Relaxed structures from a DFT study of InAlP2 (P-4m2) with Sn on 6.25% of the In sites (6.8×10²⁰ cm⁻³); ordered alloy, periodic array of neutral dopants, at the undoped r2SCAN lattice

They can include metastable forms, forms that only their symmetry keeps from distorting, and reference structures, such as a clean host or a free molecule. Many lattices were held, and may come from another functional.

A doped cell (16 Al, 15 In, 32 P and 1 Sn atoms, net moment 0.7 μB), relaxed in r2SCAN on the undoped crystal's lattice:
64
Lattice="0 0 -11.3876 8.0328 8.0328 5.6938 8.0328 -8.0328 -5.6938" pbc="T T T"
P 8.033 -5.993 -15.492
P 6.022 -4.015 -12.936
P 10.043 -4.015 -12.936
In 4.014 -4.016 -11.385
In 8.032 -4.015 -11.387
In 4.028 -0.002 -11.376
In 8.033 -0.002 -11.387
In 12.038 -0.002 -11.376
P 8.033 -6.026 -9.837
P 4.016 -2.01 -9.828
P 8.032 -2.01 -9.832
P 12.049 -2.009 -9.828
P 4.016 2.005 -9.829
P 8.032 2.006 -9.834
P 12.049 2.005 -9.828
Al 6.023 -6.011 -8.556
Al 10.043 -6.011 -8.555
Al 2.023 -2.012 -8.521
Al 6.027 -2.008 -8.538
Al 10.038 -2.008 -8.538
Al 14.043 -2.012 -8.522
Al 2.022 2.008 -8.521
Al 6.027 2.005 -8.539
Al 10.038 2.005 -8.54
Al 14.043 2.007 -8.521
P 6.025 -4.017 -7.247
P 10.042 -4.018 -7.247
P 2.008 -0.003 -7.24
P 6.025 -0.001 -7.245
P 10.041 -0.001 -7.245
P 14.056 -0.003 -7.239
P 6.025 4.016 -7.248
P 10.042 4.015 -7.248
In 8.033 -4.006 -5.7
In 4.019 -0.003 -5.69
In 8.033 -0.002 -5.692
In 12.045 -0.003 -5.689
In 4.019 4.018 -5.691
In 8.033 4.002 -5.701
P 4.018 -2.012 -4.141
P 8.032 -2.011 -4.137
P 12.047 -2.012 -4.14
P 4.019 2.007 -4.142
P 8.033 2.007 -4.138
P 12.046 2.007 -4.141
P 8.033 5.991 -4.105
Al 6.023 -2.012 -2.845
Al 10.042 -2.012 -2.845
Al 6.023 2.008 -2.845
Al 10.042 2.008 -2.845
P 2.043 -0.001 -1.586
P 6.023 -0.002 -1.553
P 10.043 -0.002 -1.553
P 14.024 -0.001 -1.586
P 6.023 4.012 -1.549
P 10.042 4.012 -1.548
Sn 0.001 0 0.001
In 4.015 4.011 0.003
In 8.032 4.013 0.001
In 12.051 4.011 0.003
In 8.031 8.032 0.002
P 8.032 6.023 1.551
Al 6.024 6.009 2.833
Al 10.042 6.008 2.833
